formula & case & method & remark & result \\
\hline
CCHCHCHCCC on Al/Co-terminated CoAl(110) & - & rev-vdW-DF2 & - & net adsorbate charge (Bader partitioning of the electron density) -2.49 e; work function change upon adsorption at one adsorbate per 0.91 nm² -0.53 eV; maximum harmonic vibrational wavenumber of the adsorbate 3076 1/cm \\
the gas-phase dissociative electron attachment e⁻ + SbCl2(NCO) → SbCl2 + NCO⁻ & - & CCSD(T)//ωB97X-D3(BJ) & not checked against measurements & E_th (thermochemical, 0 K) -0.17 eV \\
bare Co(0001) & reaction Hf(NMe2)4 → Hf(NMe2)3* + NMe2* (Hf(NMe2)4 = tetrakis(dimethylamido)hafnium) at a full inhibitor layer of bis(dimethylamino)dimethylsilane (bound by SiMe2(NMe2)2 → SiC6H17N2* + ½ H2; 0.7 per nm²), 1.47 nm² cell & r2SCAN+rVV10 & an unconfirmed saddle; the inhibitors move aside, over an unknown barrier & transition-state Hf–N distance (reacting atoms) 3.06 Å; transition-state N–Co distance (reacting atoms) 1.89 Å \\
CH2C(O)CHCC(CC)CC on the (10-11) surface of ruthenium & - & r2SCAN+rVV10//rev-vdW-DF2 & the same calculation in rev-vdW-DF2 missed its lab check & formation energy taking CH4(g), H2O(g) and H2(g) as reference states 10.73 eV \\
NH3(ads) on CoSi(100), mixed Co–Si termination & 1.17 nm² of surface per periodic cell & harmonic free energies on RPBE//rev-vdW-DF2 & not checked against measurements; rough, and ignores reactions & equilibrium surface coverage at 200 °C under 10 Pa of NH3 0.0 per nm²; equilibrium surface coverage at 300 °C under 10 Pa of NH3 0.0 per nm²; equilibrium surface coverage at 400 °C under 10 Pa of NH3 0.0 per nm² \\
an isolated pair of neutral Mg and Sn atoms & lowest electronic state found, relative to the separate atoms & scalar-relativistic r2SCAN & not checked against measurements & interaction energy ΔE_int at 1.8 Å 4.817 eV; interaction energy ΔE_int at 2 Å 1.694 eV; interaction energy ΔE_int at 2.2 Å 0.035 eV; interaction energy ΔE_int at 2.4 Å -0.765 eV \\
gaseous 1-C4H8 & name: 1-butene & ωB97M-V//ωB97X-D3(BJ) & - & C 2p character of the vertically ionized orbital 90 %; H 1s character of the vertically ionized orbital 8 %; RMS radius of the orbital vacated by vertical ionization 1.5 Å \\
amorphous InGaZnO4 with 6.9 OH per nm² & Si atom (in C6H18N3Si; bonded to 3 N, and to O of the surface) of reacted SiH(NMe2)3 (split into C6H18N3Si (on O) and H (on Ga)), coverage 0.86 per nm² & r2SCAN ΔSCF on r2SCAN+rVV10 geometries & its lab check passed, but had no case like this; one small patch, and a learned potential made the glass; the surface is metastable, as it has a lower form; other products may be lower & Si 2p3/2 core ionization energy (relative to the vacuum level of the surface with no adsorbate, calibrated using one experimental peak) 106.41 eV \\